DFT results

WC gives BaAu (Pm-3m) a N(E) within ~0.2 eV of EF of 0.826 states/eV per atom and an average vF of 6.113 10⁵ m/s.